DFT results

Formula	Case	Theory	Remark	Result
CH4 adsorbed on Si(100)-(2×1), with one Cl on each dimer atom	coverage 0.85 per nm², intact	r2SCAN+rVV10	-	adsorbate net charge from Bader analysis 0.00 e; adsorption-induced change in vacuum level, ΔE_vac -0.01 eV
bare Cu(111) substrate	ordered monolayer of the amine C18H39N (R-NH2 → RNH2*, R = octadecyl), packing density 5.21 molecules/nm², 2 per supercell	BEEF-vdW on rev-vdW-DF2 geometries	this kind of calculation missed its lab check; such changes were mostly too negative	ΔWF upon coating -2.91 eV
wurtzite aluminum nitride	interstitial Fe, defect charge +1, spin moment 3 μB, concentration 1·10²⁰ cm⁻³, neglecting scattering by free electrons and holes	r2SCAN + T-matrix and Boltzmann transport	this method missed its lab check on dopants that give free carriers; the defect's scattering is probably a little low; leaves out scattering by the defect's spin or reorientation	phonon thermal conductivity normal to the c-axis at 300 K 151 W/(m K); κph(300 K) along c 139 W/(m K)
Si(NH2)F2-N(SiH3)2 + H3O⁺ acid hydrolysis reaction in water (Si–N cleavage, silicon nitride cluster model)	with 3 extra explicit water molecules and 1 M etchant, via an associative route	r2SCAN-D4/SMD//B3LYP-D4	this method missed its lab check; in ωB97M-V/SMD it lies below a neighboring minimum, so is no barrier from that side	Gibbs energy ΔG of transition state 2 (transfer of hydrogen) relative to the infinitely separated reactants at 25 °C -12.9 kJ mol⁻¹
reaction BaCl2(g) → BaCl(g) + Cl(g)	-	PBE0-D3(BJ)//ωB97X-D3(BJ)	not checked against measurements	BDE at 0 K 4.92 eV
Si3N4/Al0.25Ga0.75N (polar faces)	N atom (bonded to 3 Si at 1.65 to 1.76 Å; 3.0 Å from the defect's centre; 5.5 Å into the amorphous Si3N4 from the interface at the metal face (0001) of Al0.25Ga0.75N) at an N vacancy (charge +1; 3.4 Å into the amorphous Si3N4 from the interface at the metal face (0001) of Al0.25Ga0.75N) in a stack	r2SCAN ΔSCF on HSE06 geometries	atoms' shifts narrowly missed their lab check; one small model of the interface; includes this model's interface dipole	N 1s binding energy shift referenced to the average in the interior of defect-free Al0.25Ga0.75N 0.51 eV
a-SiO2 (4.1 OH/nm²)	reaction O-H* + SiH3Me → O-SiH2Me* + H2 (first ligand exchange), simulation box cross-sectional area: 1.45 nm2	rev-vdW-DF2//r2SCAN+rVV10	not checked against measurements; one patch of a glass that a learned potential made	ΔE_ads of the pre-reaction complex (negative when bound) -0.51 eV; E(separated products) − E(separated reactants) -1.10 eV; E_rxn at the preferred site among those considered (non-interacting reactants to non-interacting products) -1.17 eV; ΔE (separated reactants → adsorbed products, before desorption) -1.15 eV; E_des of the gas-phase product 0.05 eV
process 1/2 Al2I6 (solid) → AlI3 (gas)	molecular solid, P21/c, 2 f.u. per primitive cell	rev-vdW-DF2	this method missed its lab check on differences between like compounds	Δ_subE_ZPE -1.4 kJ mol⁻¹